With PBEsol ΔSCF on r²SCAN+rVV10 geometries, we obtain for a C atom (in C7H11HfO2; bonded to H, 2 C and Hf; one of 4 alike) of the adsorbed product of the step O-Hf(MeCp)2(OMe)* + H2O → O-Hf(MeCp)(OH)(OMe)* + MeCpH (earlier: Hf(MeCp)2Me(OMe) binds at O-H and loses Me as CH4) on α-cristobalite SiO2(101) surface with 4.9 single silanol groups per nm² (coverage 0.61 per nm²) (remark: its lab check passed, but had no case like this; the product may have lower forms) a C 1s BE (vs. E_vac of the adsorbate-free surface, one-point calibration to experiment) of 290.43 eV.